Computed values

Calculations on KPdO6Br (space group P312) with DFT (LDA) yield a G<sub>Hill</sub> of 33.32 GPa, a Hill Young's modulus E<sub>H</sub> of 86.08 GPa, an elastic constant C<sub>11</sub> of 194.7 GPa, an elastic constant C<sub>12</sub> of 92.54 GPa and an elastic constant C<sub>13</sub> of 27.93 GPa.

Calculations on tetragonal Cs<sub>2</sub>PbF<sub>2</sub>Cl<sub>2</sub> (space group I4/mmm) with DFT-r2SCAN yield a calculated minimum direct band gap of 3.781 eV.